Simulation summary

crystal & space group & case & method & remark & result \\
\hline
Ga5N2As3 & Cm & neutral As vacancy (site 1 of 2), 30-atom cell & r²SCAN0 & doubtful & net spin magnetic moment per cell 0.498 Bohr magnetons; maximum local spin moment 0.034 Bohr magnetons \\
O$_{2}$Se & Pmc2$_{1}$ & P atom occupying an O lattice site (site 1 of 3), 1 in 16 & DFT (LDA) & - & net spin magnetic moment per cell 1 Bohr magnetons; maximum local spin moment 0.235 Bohr magnetons \\
spinel Na$_{2}$O$_{4}$W & - & neutral missing W atom, 56-atom cell & DFT (PBEsol) & - & net spin magnetic moment per cell 6 Bohr magnetons; maximum local spin moment 1.317 Bohr magnetons \\
Cd$_{2}$MgO$_{4}$Zn & P3m1 & Cu atom occupying a Cd lattice site (site 1 of 2), 1 in 8 & DFT (PBE) & doubtful: the moment doesn't fit the electron count, so bands are partly filled on this k-mesh & net spin magnetic moment per cell 1.11 Bohr magnetons; maximum local spin moment 0.616 Bohr magnetons \\
Al$_{5}$InN$_{6}$ & P2/m & neutral missing Al atom (site 3 of 3), 24-atom cell & DFT (PBEsol) & doubtful: the moment doesn't fit the electron count, so bands are partly filled on this k-mesh & net spin magnetic moment per cell 0.802 Bohr magnetons; maximum local spin moment 0.093 Bohr magnetons \\
Ge5Si & P63mc & Mn substituting for Si, 1 in 6 & DFT (PBE) & doubtful: the moment doesn't fit the electron count, so bands are partly filled on this k-mesh & net spin magnetic moment per cell 3.25 Bohr magnetons; maximum local spin moment 3.264 Bohr magnetons \\
MgZn3O4 & P3m1 & Li substituting for Mg (site 1 of 2), 16.7% Li & DFT (PBEsol) & doubtful & net spin magnetic moment per cell 0.347 Bohr magnetons; maximum local spin moment 0.030 Bohr magnetons \\
C$_{2}$SiTi & P3m1 & P atom occupying a C lattice site (site 2 of 6), 1 in 24 & DFT (LDA) & doubtful: the moment doesn't fit the electron count, so bands are partly filled on this k-mesh & net spin magnetic moment per cell 0.875 Bohr magnetons; maximum local spin moment 0.078 Bohr magnetons \\
AlAs & - & Si atom occupying an As lattice site, 1 in 27 & DFT (LDA) & doubtful & net spin magnetic moment per cell 0.000 Bohr magnetons; maximum local spin moment 0.000 Bohr magnetons \\
rorisite (CaClF) & P4/nmm & neutral missing Ca atom, 48-atom cell & DFT (LDA) & - & net spin magnetic moment per cell 1.998 Bohr magnetons; maximum local spin moment 0.205 Bohr magnetons \\
Bi2O2Se & I4/mmm & N substituting for O, 1 in 10 & DFT (PBEsol) & doubtful & net spin magnetic moment per cell 0.981 Bohr magnetons \\
HfO$_{4}$Zr & P2$_{1}$/m & neutral missing Hf atom, 24-atom cell & DFT (PBEsol) & - & net spin magnetic moment per cell 4 Bohr magnetons \\